Simulation summary

Compound; Case; Functional; Remark; Interlayer spacing (between the lower Ru and the Ti) [Å]; Shortest Ru-Ti distance (between the lower Ru and the Ti) [Å]
hcp Ru(0001) / 4 atomic planes of hcp Ti(0001) / CsCl-type RuAl(110) junction; stack listed bottom to top, 12:10:6 surface unit cells, maximum strain 3.7%, twist between close-packed rows of successive crystals 27° then 21°; r2SCAN; an idealized interface; 2.15; 2.35